Simulation summary

molybdenum monophosphide (P3m1), substitutional Re on the Mo site (ReMo), 1 in 18 | r2SCAN | substitution energy: 0.77 eV
In₃AlAs₂Sb₂ (C2), substitutional Si on the Al site (SiAl), 1 in 5 | GAM (remark: doubtful) | substitution energy: -0.09 eV
Ti2Ag (I4/mmm), Na substituting for Ti, 1 in 18 | MACE-MPA-0 (machine-learned potential) | substitution energy: 2.23 eV
Mg3FeAl9Si5 (P-62m), Zn substituting for Al (3-fold site), 1 in 18 | PBEsol (remark: doubtful) | substitution energy: 0.30 eV
IrGe4 (P3121), Mo substituting for Ir, 1 in 6 | PBEsol | substitution energy: 1.98 eV
W₄MoS₆Te₄, substitutional P on the S site (PS) (site 2 of 6) in a sheet, 1 in 18 | r2SCAN+D3(BJ)-ATM (remark: doubtful: it includes the strain energy of another functional's geometry) | substitution energy: 2.01 eV
sulphotsumoite (Bi₃Te₂S), substitutional Ru on the Bi site (RuBi) (next to 3 S), 1 in 18 | optB88-vdW (remark: doubtful: it includes the strain energy of another functional's geometry) | substitution energy: 1.25 eV
La₅Y₃Sb₈ (R3̄m), substitutional Sc on the Y site (ScY), 1 in 6 | r2SCAN-L (remark: doubtful: it includes the strain energy of another functional's geometry) | substitution energy: 0.78 eV
HInO₂ (P2₁3), substitutional Cd on the In site (CdIn), 1 in 8 | optB86b-vdW (remark: doubtful: it includes the strain energy of another functional's geometry) | substitution energy: 2.94 eV
MAX-phase Ti₂AlN, substitutional Pb on the Ti site (PbTi), 1 in 16 | N12 | substitution energy: 4.93 eV
A15 trichromium silicide, substitutional Cd on the Cr site (CdCr), 1 in 24 | rMS-RPBEl (remark: doubtful: it includes the strain energy of another functional's geometry) | substitution energy: 3.98 eV
SrGe₂P₂ (R3̄m), substitutional C on the P site (CP), 1 in 14 | rVV10 | substitution energy: 2.58 eV
LaAg₈Cu₄ (C2/m), substitutional Pt on the Ag site (PtAg) (14-fold site), 1 in 16 | vdW-DF-C09 (remark: doubtful: it includes the strain energy of another functional's geometry) | substitution energy: -0.62 eV
Ga₄Al₄Te₃Se₅ (P3m1), substitutional Sb on the Te site (SbTe) (site 1 of 3), 1 in 9 | HSE06+D3(BJ) (remark: doubtful: it includes the strain energy of another functional's geometry) | substitution energy: 1.56 eV
Zr5Pt3 (P63/mcm), Hf substituting for Zr (8-fold site), 1 in 20 | HSE06 | substitution energy: 0.03 eV
Nb₉Mo₇ (Pm3̄m), substitutional Cr on the Mo site (CrMo) (site 2 of 3), 1 in 14 | SevenNet-l3i5 (machine-learned potential) | substitution energy: 0.81 eV